Simulation summary

[DFT-HSE06] ZnAl4GeN6 (Cm, #8), neutral antisite Zn on the Al sublattice (ZnAl) (site 2 of 2), 36-atom supercell, referenced to the pure elements (remark: doubtful: it includes the strain energy of another functional's geometry): formation energy = 5.12 eV
[r2SCAN+SOC] ScAuIn5 (P4/mmm, #123), neutral In vacancy defect (VIn) (12-fold site), supercell of 28 atoms: density of states within about 0.4 eV of the Fermi level = 0.395 states/eV per atom
[WC] plumbic oxide (Pnma, #62), Nb replacing Pb (NbPb), 25% Nb doping: density of states within about 0.4 eV of the Fermi level = 0.168 states/eV per atom
[DFT-PBEsol] Au5Ag4In6 (Cm, #8), Pb replacing Ag (PbAg) (site 3 of 4), 1 of 12 replaced: substitution energy = -0.41 eV